Calculated properties

| crystal | space group | system | method | remark | workfunction [eV] |
|---|---|---|---|---|---|
| Mn₂FeGa | F4̄3m, no. 216 | (110) face, 6.0 Å film | GGA-PBEsol | doubtful | 4.84 |
| MoPt₂SiGe₂ | Pmc2₁, no. 26 | (010) face, 9.3 Å film | HSE06 hybrid DFT | - | 4.29 |
| Zr₄Sn₂CN | P3̄m1, no. 164 | (112̄0) face, 8.3 Å film | DFT-LDA | - | 3.74 |
| Nb2Fe | I4/mmm | (100) surface, 7.8 Å film | r2SCAN meta-GGA | - | 3.87 |
| CaLaPt₄In₂ | P6̄m2, no. 187 | (112̄0) face, 4.6 Å film | HISS | - | 3.56 |
| Cr4AlGeC2 | P-6m2 | (11-20) surface, 4.3 Å film | GGA-PBEsol | - | 4.18 |
| MoRu₆Al₅ | Immm, no. 71 | (001) face, 19.0 Å film | HISS | - | 4.85 |
| MnFeHfSi₂ | I4̄m2, no. 119 | (100) face, 3.7 Å film | HLE17 | doubtful | 5.07 |
| ScPt | - | slab cut parallel to the (110) plane, about 14 Å thick, with Ir for the outermost Pt | GGA-PBEsol | - | 3.91 |
| ZrSn2Se6 | - | Sb substituting for Se in a sheet, 1 in 24 | GGA-PBEsol | doubtful | 5.43 |
| MnCoGe | P6̄2m, no. 189 | (101̄0) face, 15.8 Å film | r2SCAN meta-GGA | - | 4.24 |
| Au₂Sb | P6₃/mmc, no. 194 | (0001) face, 17.1 Å film | DFT-LDA | - | 4.41 |
| RuTlOCl₄ | - | isolated sheet | rMS-RPBEl | - | 6.56 |
| MgZn₆Ga₂ | Immm, no. 71 | (010) face, 7.4 Å film | GGA-PBEsol | - | 4.31 |
| Zr₆GeBi₂ | P6̄2m, no. 189 | (101̄0) face, 19.8 Å film | HISS | - | 3.79 |
| Hf₂ZrN₂ | R3m, no. 160 | (112̄0) face, 8.0 Å film | r2SCAN meta-GGA | - | 3.45 |
| Ca₅Zn₄Ge | - | slab cut parallel to the (110) plane, about 10 Å thick (on the ordered crystal's own axes) | mBEEF | - | 3.20 |
| ScSbSe | - | (110) film, about 11 Å thick (on the ordered crystal's own axes), with In for the outermost Sc | GGA-PBEsol | - | 3.82 |
| V₃Ru | Fm3̄m, no. 225 | (110) face, 4.2 Å film | r2SCAN meta-GGA | - | 4.58 |
| Sc₂PtPd | Fm3̄m, no. 225 | (110) face, 9.2 Å film | HSE06 hybrid DFT | - | 3.64 |
| MgYAu₂ | P6₃/mmc, no. 194 | (101̄0) face, 12.0 Å film | GGA-PBEsol | - | 3.72 |
| HfTi₂O | Cmmm, no. 65 | (100) face, 4.6 Å film | GGA-PBEsol | - | 3.89 |
| RuRh₂Pd | R3̄m, no. 166 | (112̄0) face, 4.0 Å film | GGA-PBEsol | - | 4.58 |
| SrCu2In5 | C2/m | (001) surface, 4.0 Å film | HSE06 hybrid DFT | - | 4.10 |